DFT results

amorphous InGaZnO4, Ga atom (bonded to 4 O at 1.78 to 1.90 Å), quenched, defect-free, sample ID 8
functional: r2SCAN with semicore states
remark: such values missed their lab check; a learned potential made the glass
quadrupole coupling C_Q of ⁷¹Ga: 24.7 MHz